Simulation summary

1. monoclinic Ba4SnAt4 [C2/m]: r2SCAN+rVV10 calculated band gap 0.41 eV